Computed values

We ran CCSD(T)//ωB97X-D3(BJ) on WO2Cl2 + BBr3 → WO2BrCl + BBr2Cl (gas-phase ligand exchange) (remark: not checked against measurements; its basis overbinds saddles with such heavy atoms, so the barrier is probably too low) and found that its singlet TS enthalpy at 298 K with respect to the isolated reactants (step 1 of 2) is 25.5 kJ/mol.
When the gas-phase reaction Al(CH3CH(CH3)O)(CH3)2 + Si(OH)3(Si(OH)3) → Al(CH3CH(CH3)O)(Si(OH)3)(CH3) + Si(OH)3(CH3) (second reactant: a molecular model of an oxygen vacancy, which is an Si-Si bond; surface modeled: silica) is calculated with PBE0-D3(BJ)//ωB97X-D3(BJ) (remark: not checked against measurements; another of the model's groups binds in the highest saddle, which may lie too low; a lower saddle may exist), the singlet TS enthalpy at 298 K with respect to the isolated reactants (step 2 of 2) is -33.0 kJ/mol.